Simulation summary

- SrFe2I8 [C2/m, monoclinic]: r2SCAN+U+rVV10 effective mass of electrons 5.60 m₀
- BaMgNiGa2 [P4/mmm, tetragonal]: r2SCAN meta-GGA Drude plasma energy ħΩ_p 2.78 eV, root-mean-square Fermi velocity 4.27 ×10⁵ m/s, ρ·λ 29.9 ×10⁻¹⁶ Ω m², ħω_p,min 2.60 eV, largest principal value of ωp 2.87 eV, ρλ product along the best axis 27.4 ×10⁻¹⁶ Ω m²
- ZnIn [Pm-3m]: r2SCAN meta-GGA distance between the nearest zinc and indium atoms 3.00 angstrom
- Ca2Ir2Ga3Sn [Cm, monoclinic]: r2SCAN meta-GGA imaginary dielectric function ε2 (interband only) at 3 eV 9.9, imaginary dielectric function ε2 (interband only) at 5 eV 6.2
- Mg3Hf2ZrN6 [C2/m, monoclinic]: r2SCAN meta-GGA linear pressure coefficient of Eg -9.5 meV/GPa, computed change in band gap per unit volumetric strain 1.84 eV, computed volume deformation potential of the minimum direct band gap 1.66 eV, inverse volume compressibility 193 GPa
- Hf6RhSe2 [P-62m, hexagonal]: r2SCAN meta-GGA shear modulus 67.5 GPa, Young's modulus (Y) 174 GPa, lateral contraction ratio ν 0.29, crystal density 12.8 g/cm³, inverse volume compressibility 140 GPa, AU 0.19
- Sr3Ag8Al3 [C2/m, monoclinic]: r2SCAN meta-GGA Drude plasma energy ħΩ_p 3.86 eV, root-mean-square Fermi velocity 5.45 ×10⁵ m/s, ρ·λ 19.9 ×10⁻¹⁶ Ω m², ħω_p,min 3.24 eV, largest principal value of ωp 4.48 eV, ρλ product along the best axis 14.2 ×10⁻¹⁶ Ω m²
- NaCl-type SmBi: r2SCAN+rVV10 (remark: 4f levels left out) computed band gap 0.0 eV
- Sc9Zr4In11 [Cmmm, orthorhombic]: r2SCAN meta-GGA average Bader charge of Sc 1.21 e, average Bader charge of Zr 0.57 e, average Bader charge of In -1.20 e
- KN3O4 [P2_1/c, monoclinic]: r2SCAN meta-GGA mean Bader atomic volume of potassium 19.5 Å³, mean Bader atomic volume of nitrogen 8.5 Å³, mean Bader atomic volume of oxygen 15.5 Å³
- MnInGaO4 [Imma, orthorhombic]: r2SCAN+U effective electron mass in the a direction 0.25 m₀, electron effective mass me* along the c direction 0.26 m₀, b-axis electron effective mass 0.27 m₀
- Zn2GaAl9 [P4/mmm, tetragonal]: r2SCAN meta-GGA imaginary dielectric function ε2 (interband only) at 3 eV 7.7, imaginary dielectric function ε2 (interband only) at 5 eV 1.3
- Mn2NbAl [P4/mmm]: r2SCAN meta-GGA principal EFG component Vzz at the Mn site -2.36 ×10²¹ V/m², Mn quadrupolar asymmetry parameter ηQ 0.47, magnitude of CQ(Mn) 18.8 MHz, position of the highest-frequency peak in the manganese NQR spectrum 5.43 MHz, principal EFG component Vzz at the Nb site -1.98 ×10²¹ V/m², Nb quadrupolar asymmetry parameter ηQ 0.00
- Rb3Ho(BO3)2 [P-3m1, trigonal]: r2SCAN shifted to the HSE06 gap zero-frequency electronic refractive index 1.65, ε_inf 2.71, refractive index at 589 nm 1.66, Δn (long-wavelength limit) 0.042, birefringence at 589 nm 0.044, Abbe number 58
- Pt6InSn [P4/mmm, tetragonal]: r2SCAN meta-GGA shear modulus 73.3 GPa, Young's modulus (Y) 198 GPa, lateral contraction ratio ν 0.35, crystal density 18 g/cm³, inverse volume compressibility 222 GPa, AU 0.11
- SrGa2H2 [P-3m1, trigonal]: r2SCAN meta-GGA Drude plasma energy ħΩ_p 1.23 eV, root-mean-square Fermi velocity 5.10 ×10⁵ m/s, ρ·λ 180 ×10⁻¹⁶ Ω m², ħω_p,min 1.04 eV, largest principal value of ωp 1.31 eV, ρλ product along the best axis 169 ×10⁻¹⁶ Ω m²